First-principles data

aqueous-phase Si–O bond breaking by HF in the Si(OH)$_3$-OC$_2$H$_5$ cluster modelling deposited SiO$_2$, 3 further explicit waters, etchant at 1 mol/L, associative path; ωB97M-V/C-PCM//B3LYP-D4 (remark: this method missed its lab check); ΔG‡(25 °C, largest rise from reactants or any earlier minimum) 71.4 kJ mol⁻¹; base-10 logarithm of the per-bond Eyring rate in s⁻¹ at 25 °C and an etchant concentration of 1 mol L⁻¹ 0.3
OH⁻-mediated Si–N bond breaking in the Si(OH)$_3$-NH$_2$ cluster model of silicon nitride in water, 2 further explicit waters, etchant at 1 mol/L, associative path; ωB97M-V/C-PCM//B3LYP-D4 (remark: this method missed its lab check; ωB97M-V's Si-N barriers are far below those from measured etch rates); ΔG‡(25 °C, largest rise from reactants or any earlier minimum) 36.4 kJ mol⁻¹; base-10 logarithm of the per-bond Eyring rate in s⁻¹ at 25 °C and an etchant concentration of 1 mol L⁻¹ 6.4
combined attack of HF and H$_3$O⁺ on a Ge(SiH$_3$)$_2$(OH)-SiH$_3$ cluster representing SiGe with Ge–Si bond rupture in aqueous medium, 3 further explicit waters, etchant at 1 mol/L, its parts already together, direct path with no adduct; r2SCAN-D4/SMD//B3LYP-D4 (remark: this method missed its lab check; ωB97M-V's barriers for Ge and SiGe are far above those from measured etch rates); ΔG‡(25 °C, largest rise from reactants or any earlier minimum) 159.9 kJ mol⁻¹; common logarithm of the transition-state theory (TST) rate per bond per second with 1 molar pre-associated etchant at 25 °C -15.2
the aqueous cleavage of the Si-O bond of SiF3-OSi(OH)F2 (a cluster model of SiO2) by water (helped by H3PO4), 3 further explicit waters, etchant at 1 mol/L, an alternative to the lowest path found, associative path; r2SCAN-D4/SMD//B3LYP-D4 (remark: this method missed its lab check; rough, as a constrained structure stands in for a saddle); ΔG‡(25 °C, largest rise from reactants or any earlier minimum) 51.2 kJ mol⁻¹
Ti–O bond cleavage by HCl in the titanium silicate cluster model TiF$_3$-OSi(OH)$_3$ in aqueous solution, 3 further explicit waters, etchant at 1 mol/L, its parts already together, a path on which the metal first binds the new group; r2SCAN-D4/SMD//B3LYP-D4 (remark: this method missed its lab check; rough, as its top isn't a saddle; the metal has fewer neighbors than in many solids, so may react far more easily than its film; the metal may hold too few waters; ωB97M-V's barriers on metals are below measured ones; forms with a further bridge, which can be much lower, were left out); ΔG‡(25 °C, largest rise from reactants or any earlier minimum) 41.5 kJ mol⁻¹; common logarithm of the transition-state theory (TST) rate per bond per second with 1 molar pre-associated etchant at 25 °C 5.5
cleavage of the indium-nitrogen (In-N) bond of the InN model cluster In(OH)$_2$(H$_2$O)-NHIn(OH)$_2$(H$_2$O) by H$_2$O$_2$ in water, the O-O bond of H$_2$O$_2$ remaining whole, 3 further explicit waters, etchant at 1 mol/L, a path on which the metal first binds the new group; r2SCAN-D4/SMD//B3LYP-D4 (remark: this method missed its lab check; the metal has fewer neighbors than in many solids, so may react far more easily than its film; the metal may hold too few waters; ωB97M-V's barriers on metals are below measured ones; forms with a further bridge, which can be much lower, were left out); ΔG‡(25 °C, largest rise from reactants or any earlier minimum) 55.0 kJ mol⁻¹; base-10 logarithm of the per-bond Eyring rate in s⁻¹ at 25 °C and an etchant concentration of 1 mol L⁻¹ 3.2
SiGe etching by aqueous HF$_2$⁻ plus NH$_4$⁺ (cluster GeH$_2$(OH)-SiH$_3$, Ge-Si bond broken), 3 further explicit waters, etchant at 1 mol/L, its parts already together, direct path with no adduct; r2SCAN-D4/SMD//B3LYP-D4 (remark: this method missed its lab check; ωB97M-V's barriers for Ge and SiGe are far above those from measured etch rates); ΔG‡(25 °C, largest rise from reactants or any earlier minimum) 142.8 kJ mol⁻¹; common logarithm of the transition-state theory (TST) rate per bond per second with 1 molar pre-associated etchant at 25 °C -12.2
water attack on cluster-modeled SiO$_2$ (Si(OSiH$_3$)F$_2$-OSiH$_3$) with Si-O bond rupture in aqueous solution, 6 further explicit waters, in pure water, an alternative to the lowest path found, associative path; ωB97M-V/C-PCM//B3LYP-D4 (remark: this method missed its lab check); ΔG‡(25 °C, largest rise from reactants or any earlier minimum) 46.3 kJ mol⁻¹